Computed values

gaseous Sn(hmds)2⁺, doublet, cation of: bis(bis(trimethylsilyl)amido)tin | ωB97X-D3(BJ) | Sn–N distance (center to ligand) 1.985 Å | N-Sn-N bond angle 120 deg